Compound, Space group, System, Method, Surface energy σ [J m-2]
RhCu3Ga3(0001) surface, P6_3/m, slab thickness = 6.2 Å, PET-MAD-S 1.6 (machine-learned potential), 1.22